DFT results

amorphous Ta67Ge33 oxide was studied in r²SCAN+rVV10 (remark: a learned potential made the glass; this method failed its lab check; its conductivities tend to be low), where its thermal conductivity (Allen-Feldman, 100 K) equals 0.341 W m-1 K-1, its thermal conductivity (Allen-Feldman, 150 K) equals 0.448 W m-1 K-1, its thermal conductivity (Allen-Feldman, 200 K) equals 0.523 W m-1 K-1, its thermal conductivity (Allen-Feldman, 250 K) equals 0.578 W m-1 K-1, its thermal conductivity (Allen-Feldman, 400 K) equals 0.675 W m-1 K-1 and its thermal conductivity (Allen-Feldman, 500 K) equals 0.708 W m-1 K-1.
amorphous Ge–Te–Se (13 at.% Ge, 22 at.% Te and 65 at.% Se) was studied in r²SCAN+rVV10 (remark: a learned potential made the glass; this method failed its lab check; its conductivities tend to be low), where its thermal conductivity (Allen-Feldman, 600 K) equals 0.123 W m-1 K-1.
Within r²SCAN+rVV10, amorphous TiAlZrSiOx (Ti:Al:Zr:Si = 59:18:18:5) (remark: a learned potential made the glass; this method failed its lab check; its conductivities tend to be low) is found to have a thermal conductivity (Allen-Feldman, 100 K) of 0.494 W m-1 K-1, a thermal conductivity (Allen-Feldman, 150 K) of 0.731 W m-1 K-1, a thermal conductivity (Allen-Feldman, 200 K) of 0.908 W m-1 K-1, a thermal conductivity (Allen-Feldman, 250 K) of 1.04 W m-1 K-1, a thermal conductivity (Allen-Feldman, 400 K) of 1.25 W m-1 K-1 and a thermal conductivity (Allen-Feldman, 500 K) of 1.31 W m-1 K-1.
amorphous Si9C (2.368 g/cm3) was studied in r²SCAN+rVV10 (remark: a learned potential made the glass; this method failed its lab check; its conductivities tend to be low), where its thermal conductivity (Allen-Feldman, 100 K) equals 0.455 W m-1 K-1, its thermal conductivity (Allen-Feldman, 150 K) equals 0.612 W m-1 K-1, its thermal conductivity (Allen-Feldman, 200 K) equals 0.703 W m-1 K-1, its thermal conductivity (Allen-Feldman, 250 K) equals 0.758 W m-1 K-1, its thermal conductivity (Allen-Feldman, 400 K) equals 0.829 W m-1 K-1 and its thermal conductivity (Allen-Feldman, 500 K) equals 0.848 W m-1 K-1.
Within r²SCAN+rVV10, amorphous As–Te–S (19 at.% As, 8 at.% Te and 73 at.% S) (remark: a learned potential made the glass; this method failed its lab check; its conductivities tend to be low) is found to have a thermal conductivity (Allen-Feldman, 100 K) of 0.138 W m-1 K-1, a thermal conductivity (Allen-Feldman, 150 K) of 0.148 W m-1 K-1, a thermal conductivity (Allen-Feldman, 200 K) of 0.153 W m-1 K-1, a thermal conductivity (Allen-Feldman, 250 K) of 0.156 W m-1 K-1, a thermal conductivity (Allen-Feldman, 400 K) of 0.159 W m-1 K-1 and a thermal conductivity (Allen-Feldman, 500 K) of 0.160 W m-1 K-1.
amorphous Hf65Sc35 oxynitride with 50% N was studied in r²SCAN+rVV10 (remark: a learned potential made the glass; this method failed its lab check; its conductivities tend to be low), where its thermal conductivity (Allen-Feldman, 600 K) equals 0.958 W m-1 K-1.
amorphous InGeOx (In:Ge = 71:29) was studied in r²SCAN+rVV10 (remark: a learned potential made the glass; this method failed its lab check; its conductivities tend to be low), where its thermal conductivity (Allen-Feldman, 100 K) equals 0.415 W m-1 K-1, its thermal conductivity (Allen-Feldman, 150 K) equals 0.539 W m-1 K-1, its thermal conductivity (Allen-Feldman, 200 K) equals 0.621 W m-1 K-1, its thermal conductivity (Allen-Feldman, 250 K) equals 0.677 W m-1 K-1, its thermal conductivity (Allen-Feldman, 400 K) equals 0.762 W m-1 K-1 and its thermal conductivity (Allen-Feldman, 500 K) equals 0.787 W m-1 K-1.
Within r²SCAN+rVV10, amorphous AlLaBaOx (Al:La:Ba = 49:34:17) (remark: a learned potential made the glass; this method failed its lab check; its conductivities tend to be low) is found to have a thermal conductivity (Allen-Feldman, 100 K) of 0.361 W m-1 K-1, a thermal conductivity (Allen-Feldman, 150 K) of 0.491 W m-1 K-1, a thermal conductivity (Allen-Feldman, 200 K) of 0.582 W m-1 K-1, a thermal conductivity (Allen-Feldman, 250 K) of 0.644 W m-1 K-1, a thermal conductivity (Allen-Feldman, 400 K) of 0.743 W m-1 K-1 and a thermal conductivity (Allen-Feldman, 500 K) of 0.774 W m-1 K-1.
Within r²SCAN+rVV10, amorphous Hf-Ba-Al-O-N (cation ratio Hf:Ba:Al = 68:19:13, N/(N+O) = 0.31) (remark: a learned potential made the glass; this method failed its lab check; its conductivities tend to be low) is found to have a thermal conductivity (Allen-Feldman, 100 K) of 0.334 W m-1 K-1, a thermal conductivity (Allen-Feldman, 150 K) of 0.438 W m-1 K-1, a thermal conductivity (Allen-Feldman, 200 K) of 0.519 W m-1 K-1, a thermal conductivity (Allen-Feldman, 250 K) of 0.578 W m-1 K-1, a thermal conductivity (Allen-Feldman, 400 K) of 0.677 W m-1 K-1 and a thermal conductivity (Allen-Feldman, 500 K) of 0.709 W m-1 K-1.
amorphous ZrSiBaOx (Zr:Si:Ba = 63:23:14) was studied in r²SCAN+rVV10 (remark: a learned potential made the glass; this method failed its lab check; its conductivities tend to be low), where its thermal conductivity (Allen-Feldman, 100 K) equals 0.380 W m-1 K-1, its thermal conductivity (Allen-Feldman, 150 K) equals 0.522 W m-1 K-1, its thermal conductivity (Allen-Feldman, 200 K) equals 0.622 W m-1 K-1, its thermal conductivity (Allen-Feldman, 250 K) equals 0.694 W m-1 K-1, its thermal conductivity (Allen-Feldman, 400 K) equals 0.808 W m-1 K-1 and its thermal conductivity (Allen-Feldman, 500 K) equals 0.844 W m-1 K-1.
Within r²SCAN+rVV10, amorphous La50Hf36Bi14 oxide (remark: a learned potential made the glass; this method failed its lab check; its conductivities tend to be low) is found to have a thermal conductivity (Allen-Feldman, 600 K) of 0.773 W m-1 K-1.
amorphous SiAlCaOx (Si:Al:Ca = 69:17:14) was studied in r²SCAN+rVV10 (remark: a learned potential made the glass; this method failed its lab check; its conductivities tend to be low), where its thermal conductivity (Allen-Feldman, 100 K) equals 0.484 W m-1 K-1, its thermal conductivity (Allen-Feldman, 150 K) equals 0.666 W m-1 K-1, its thermal conductivity (Allen-Feldman, 200 K) equals 0.792 W m-1 K-1, its thermal conductivity (Allen-Feldman, 250 K) equals 0.882 W m-1 K-1, its thermal conductivity (Allen-Feldman, 400 K) equals 1.04 W m-1 K-1 and its thermal conductivity (Allen-Feldman, 500 K) equals 1.10 W m-1 K-1.
amorphous Si–Te–Se (8 at.% Si, 14 at.% Te and 78 at.% Se) was studied in r²SCAN+rVV10 (remark: a learned potential made the glass; this method failed its lab check; its conductivities tend to be low), where its thermal conductivity (Allen-Feldman, 100 K) equals 0.121 W m-1 K-1, its thermal conductivity (Allen-Feldman, 150 K) equals 0.126 W m-1 K-1, its thermal conductivity (Allen-Feldman, 200 K) equals 0.128 W m-1 K-1, its thermal conductivity (Allen-Feldman, 250 K) equals 0.129 W m-1 K-1, its thermal conductivity (Allen-Feldman, 400 K) equals 0.130 W m-1 K-1 and its thermal conductivity (Allen-Feldman, 500 K) equals 0.130 W m-1 K-1.
amorphous SnGeZnAlOx (Sn:Ge:Zn:Al = 67:18:9:6) was studied in r²SCAN+rVV10 (remark: a learned potential made the glass; this method failed its lab check; its conductivities tend to be low), where its thermal conductivity (Allen-Feldman, 100 K) equals 0.417 W m-1 K-1, its thermal conductivity (Allen-Feldman, 150 K) equals 0.563 W m-1 K-1, its thermal conductivity (Allen-Feldman, 200 K) equals 0.665 W m-1 K-1, its thermal conductivity (Allen-Feldman, 250 K) equals 0.738 W m-1 K-1, its thermal conductivity (Allen-Feldman, 400 K) equals 0.852 W m-1 K-1 and its thermal conductivity (Allen-Feldman, 500 K) equals 0.887 W m-1 K-1.
amorphous Sn-doped ZnO (23 cation % Sn) was studied in r²SCAN+rVV10 (remark: a learned potential made the glass; this method failed its lab check; its conductivities tend to be low), where its thermal conductivity (Allen-Feldman, 600 K) equals 0.881 W m-1 K-1.
Within r²SCAN+rVV10, amorphous silicon germanium oxide (Si0.73Ge0.27O2) (remark: a learned potential made the glass; the cells have voids; this method failed its lab check; its conductivities tend to be low) is found to have a thermal conductivity (Allen-Feldman, 600 K) of 0.909 W m-1 K-1.
Within r²SCAN+rVV10, amorphous SiSrOx (Si:Sr = 60:40) (remark: a learned potential made the glass; this method failed its lab check; its conductivities tend to be low) is found to have a thermal conductivity (Allen-Feldman, 100 K) of 0.371 W m-1 K-1, a thermal conductivity (Allen-Feldman, 150 K) of 0.469 W m-1 K-1, a thermal conductivity (Allen-Feldman, 200 K) of 0.533 W m-1 K-1, a thermal conductivity (Allen-Feldman, 250 K) of 0.578 W m-1 K-1, a thermal conductivity (Allen-Feldman, 400 K) of 0.660 W m-1 K-1 and a thermal conductivity (Allen-Feldman, 500 K) of 0.690 W m-1 K-1.
Within r²SCAN+rVV10, amorphous InSnSiGeOx (In:Sn:Si:Ge = 46:31:17:6) (remark: a learned potential made the glass; this method failed its lab check; its conductivities tend to be low) is found to have a thermal conductivity (Allen-Feldman, 600 K) of 0.744 W m-1 K-1.
Within r²SCAN+rVV10, amorphous Si87Zr13 oxide (remark: a learned potential made the glass; the cells have voids; this method failed its lab check; its conductivities tend to be low) is found to have a thermal conductivity (Allen-Feldman, 600 K) of 0.998 W m-1 K-1.
amorphous BN (atomic ratio B:N = 70:30, 2.633 g/cm3) was studied in r²SCAN+rVV10 (remark: a learned potential made the glass; this method failed its lab check; its conductivities tend to be low), where its thermal conductivity (Allen-Feldman, 100 K) equals 0.452 W m-1 K-1, its thermal conductivity (Allen-Feldman, 150 K) equals 0.837 W m-1 K-1, its thermal conductivity (Allen-Feldman, 200 K) equals 1.21 W m-1 K-1, its thermal conductivity (Allen-Feldman, 250 K) equals 1.52 W m-1 K-1, its thermal conductivity (Allen-Feldman, 400 K) equals 2.13 W m-1 K-1 and its thermal conductivity (Allen-Feldman, 500 K) equals 2.36 W m-1 K-1.
amorphous TaHfOx (Ta:Hf = 64:36) was studied in r²SCAN+rVV10 (remark: a learned potential made the glass; this method failed its lab check; its conductivities tend to be low), where its thermal conductivity (Allen-Feldman, 600 K) equals 0.790 W m-1 K-1.
amorphous Ti60Pb40 oxide was studied in r²SCAN+rVV10 (remark: a learned potential made the glass; this method failed its lab check; its conductivities tend to be low), where its thermal conductivity (Allen-Feldman, 600 K) equals 0.756 W m-1 K-1.
amorphous Sn–Te (15 at.% Sn and 85 at.% Te) was studied in r²SCAN+rVV10 (remark: a learned potential made the glass; this method failed its lab check; its conductivities tend to be low), where its thermal conductivity (Allen-Feldman, 100 K) equals 0.153 W m-1 K-1, its thermal conductivity (Allen-Feldman, 150 K) equals 0.158 W m-1 K-1, its thermal conductivity (Allen-Feldman, 200 K) equals 0.160 W m-1 K-1, its thermal conductivity (Allen-Feldman, 250 K) equals 0.161 W m-1 K-1, its thermal conductivity (Allen-Feldman, 400 K) equals 0.162 W m-1 K-1 and its thermal conductivity (Allen-Feldman, 500 K) equals 0.163 W m-1 K-1.
Within r²SCAN+rVV10, amorphous Si0.863N0.138:H (20 at.% H, 2.355 g/cm3) (remark: a learned potential made the glass; this method failed its lab check; its conductivities tend to be low) is found to have a thermal conductivity (Allen-Feldman, 600 K) of 0.741 W m-1 K-1.